DFT results

Hg2Ag2Au3Mg2 (space group Cm)
functional: MACE-MPA-0 (machine-learned potential)
formation energy: -0.23 eV/atom

Li2HgSiSe4 (space group I-42m), (100) surface, 11.4 Å film
functional: LDA
electron affinity: 3.85 eV

La2SeF2Cl2 (space group R-3m)
functional: vdW-DF2
volume: 24.4 Å³/atom

As2Se3 (arsenic selenide) (space group C2/m), As-site Co (3-fold site), sublattice concentration 1/12
functional: LDA
remark: doubtful: it includes the strain energy of another functional's geometry
substitution energy: 0.58 eV

AlGa5Sb6 (space group Pmm2)
functional: DD-RSH-CAM
computed widest gap near the Fermi level: 0.928 eV
computed gap between filled and empty levels: 0.928 eV

SnAu2Ba2 (space group C2/m)
functional: r²SCAN
density of states within about 0.4 eV of the Fermi level: 0.362 states/eV per atom

Mn2GeSe4 (space group I-42m), (101) surface, 5.1 Å film
functional: HSE06
remark: not the ground state
net magnetic moment: 1.43 μB/atom

Nb3Ta4 (space group R-3m)
functional: PBEsol
volume: 17.6 Å³/atom

CTa2, slab cut parallel to the (11-20) plane, thickness ≈ 8 Å
functional: PBEsol
work function: 3.68 eV

Zn2CdS3(11-20) slab (space group R3m), 7.8 Å thick film
functional: HISS
computed smallest direct gap: 3.764 eV

ordered Ta1.5Nb0.5Au (space group Fmm2)
functional: MACE-MPA-0 (machine-learned potential)
remark: doubtful: it relaxed to a cell whose proportions differ from the given one's by over 8%
transverse speed of sound in a polycrystal: 1.463 km/s
elastic Debye temperature: 187.2 K

V5Ba5O14 (space group P-3m1), Ba-site Ca (9-fold site), sublattice concentration 1/5
functional: PBEsol
remark: doubtful
substitution energy: 0.59 eV

GaScMgSe4 (space group P222)
functional: r²SCAN
volume: 27.5 Å³/atom

MgSr8Ba2 (space group P4/mmm), neutral missing Sr atom (site 2 of 3), 33-atom supercell
functional: r²SCAN
mean outward shift of the defect site's first shell of neighbours: -0.009 Å
largest shift of a host atom: 0.182 Å

Ge2SbSe3 (space group P2_1/m)
functional: HISS+SOC
computed band gap: 0.00 eV

half-Heusler PdMgSb(110) slab, 15.5 Å thick film
functional: vdW-DF2
remark: doubtful
density of states within about 0.2 eV of the Fermi level: 0.431 states/eV per atom